ScAl7N8 (P3m1) by HISS+SOC => computed band gap 4.85 eV
ordered Mg0.8Zn0.2O (No. 166) by DFT (LDA) => electron effective mass 0.35 m_e
In4AlAsBi4 (No. 160) by DFT-PBEsol (remark: doubtful) => lattice thermal conductivity along the c axis at 300 K 1.833 W/(m K)
TiMo2TaSi4 (No. 25), uniaxially strained by -1.5% along [010] by DFT-r2SCAN => longest distance from Si to its first shell of neighbours 3.138 Å, mean transverse strain 0.615 %
ZrTiClF5 (I4mm) by vdW-DF-C09 (remark: not the ground state) => density of states within about 0.4 eV of the Fermi level 0.435 states/eV per atom, spin polarisation near the Fermi level 94.03 %, largest spin moment on one atom 1.515 μB
Mg2YAs2 (No. 164) by PET-OMAD-S (machine-learned potential) => shear modulus (Hill average) 35.59 GPa, Young's modulus (Hill average) 90.44 GPa, elastic constant C11 107.6 GPa, elastic constant C12 43.17 GPa, elastic constant C13 47.52 GPa, elastic constant C33 99.54 GPa
CsMg2Cd2P3 (No. 166) by DFT-HSE06 => density 4.054 g/cm³, mean distance to the nearest neighbour 2.691 Å, lattice constant a 4.341 Å, lattice constant c 37.60 Å, mean distance from the Cs site to its 12 nearest neighbours 3.834 Å
LaCu2Au (No. 123), in the LaPd2Au lattice by DFT-PBEsol => density of states within about 0.2 eV of the Fermi level 0.630 states/eV per atom, mean Fermi velocity 4.561 10⁵ m/s
K2SeCl4 (I4/mmm) by SevenNet-l3i5 (machine-learned potential) => bulk modulus 10 GPa
InGa3P3Sb (P3m1) by PET-MAD-S 1.6 (machine-learned potential) => lowest optical phonon at the zone centre (negative if imaginary) 47.76 cm⁻¹
YZr2Rh (No. 99) by DFT-HSE06 (remark: doubtful: it relaxed to a cell whose proportions differ from the given one's by over 8%) => density of states within about 0.2 eV of the Fermi level 0.496 states/eV per atom, mean Fermi velocity 3.317 10⁵ m/s
delafossite silver indium oxide (No. 166), uniaxially strained by -1.2% along [1-100] by DFT-r2SCAN => lowest optical phonon at the zone centre (negative if imaginary) 80.21 cm⁻¹